Computed values

Compound & Symmetry & Functional & Remark & Result \\
\hline
Ba₂LaRuO₆ & R3̄ & DFT-r2SCAN & - & pressure derivative of the band gap -4.8 meV/GPa; calculated dE_g/d ln V 0.63 eV; calculated logarithmic volume derivative of the minimum direct bandgap 0.96 eV; logarithmic volume derivative of the magnetic moment 0.11; bulk modulus −V(∂P/∂V) 132 GPa \\
Mn₃In₄Cl₁₀ & I4/mmm & r2SCAN+U+rVV10 & - & average Bader charge of Mn 1.46 e; average Bader charge of In 0.84 e; average Bader charge of Cl -0.77 e \\
Cs₂GeOS₂ & C2/m & r2SCAN+rVV10 & - & electron effective mass 0.47 m_0 \\
LaNi4Cu8 & I4/mmm & DFT-r2SCAN & - & PDOS(E_F) of lanthanum 5d orbitals per eV per atom of La 0.42; PDOS(E_F) of lanthanum 4f orbitals per eV per atom of La 0.069; PDOS(E_F) of nickel 3d orbitals per eV per atom of Ni 0.75; PDOS(E_F) of copper 3d orbitals per eV per atom of Cu 0.12 \\
YSc₂Au & Immm & DFT-r2SCAN & - & compression modulus 67 GPa \\
ordered Sr₀.₅Ca₀.₅Br₂ & P2/m & r2SCAN+rVV10 & - & electron effective mass 0.67 m_0 \\
La₃Pt₂Si₂N₃ & I4/mmm & DFT-HSE06 & - & calculated band-gap energy (incl. SOC) 0.00 eV \\
Zr4Ga3Al & Pmm2 & DFT-r2SCAN & metallic, and in good metals electrons carry most of the heat & B/G 1.63; longitudinal speed of sound 5.81 km s⁻¹; shear wave velocity 3.37 km s⁻¹; average sound speed v_avg 3.74 km s⁻¹; Debye temp. 414 K; minimum lattice thermal conductivity 0.97 W/m·K \\
AlN & R3m & DFT-r2SCAN & - & elastic tensor component C11 406 GPa; elastic tensor component C12 144 GPa; elastic tensor component C13 88.0 GPa; elastic tensor component C33 443 GPa; elastic tensor component C44 117 GPa; elastic tensor component C14 11.9 GPa \\
PdAu₂Sn₃ & R3̄c & DFT-r2SCAN & - & interband contribution to ε_2 at 0.5 eV 41; interband contribution to ε_2 at 0.75 eV 49; interband contribution to ε_2 at 1 eV 52; interband contribution to ε_2 at 1.25 eV 39; interband contribution to ε_2 at 1.5 eV 35; interband contribution to ε_2 at 2 eV 22 \\
Sr3Rh8B6 & Fmmm & DFT-r2SCAN & - & plasma frequency 3.27 eV; rms electron group velocity at E_F 4.60 ×10⁵ m/s; resistivity–mean free path product (ρλ) 22.2 ×10⁻¹⁶ Ω m²; minimum plasma frequency 3.12 eV; maximum plasma frequency 3.43 eV; ρλ product along the best axis 20.9 ×10⁻¹⁶ Ω m² \\
FeNi₅Cu₂ & I4/mmm & DFT-r2SCAN & metallic, and in good metals electrons carry most of the heat & B/G 2.24; longitudinal speed of sound 5.91 km s⁻¹; shear wave velocity 3.13 km s⁻¹; average sound speed v_avg 3.50 km s⁻¹; Debye temp. 470 K; minimum lattice thermal conductivity 1.4 W/m·K \\